Calculated properties

- 4H-silicon carbide, substitutional vanadium on the Si site next to substitutional P on the C site, 4H polytype, charge state +2, C_3v symmetry: PBEsol at r²SCAN's lattice mean distance from P to 3 Si neighbours (for the defect's P) 2.186 Å